First-principles data

## Ag-doped Σ11 (332)[11̄0] symmetric tilt grain boundary in bcc Mo, A = 0.93 nm² per solute
DFT (r2SCAN) results
remark: this method missed its lab check
impurity segregation energy from substitutional solution in bulk molybdenum, energetically most favourable site (negative if bound): -1.02 eV